Calculated properties

Calculations on NaBe2H5 (P321) with r2SCAN meta-GGA yield an energy required to liberate one H2 molecule of 0.29 eV per molecule and a weight fraction released as H2 in the first step of 6.57 %.
With r2SCAN+rVV10, we obtain for CsTl2SbTe4 (I-42m) a formation energy per atom of -0.41 eV per atom.
Calculations on SiH2(NH2)I (C2/m) with r2SCAN+D4 yield a calculated smallest direct band-gap energy E_g,dir of 4.28 eV.
Calculations on BaPdSn (P4/nmm) with r2SCAN meta-GGA yield a formation energy per atom of -0.72 eV per atom.